Simulation summary

With r2SCAN+rVV10, we obtain for Mg_2/1T-PtSe2 (monolayer) (most favorable lying-down configuration) a minimum Mg-Mg interatomic distance in the cluster of 2.97 Å, a shortest adsorbate–Se(surface) distance of 2.68 Å, a Hirshfeld net spin population N↑ − N↓ of the cluster of 0.0 μB and a cluster–support adhesion energy, E_adh (gas-phase cluster fixed in the adsorbed geometry as reference, positive for binding) of 1.96 eV.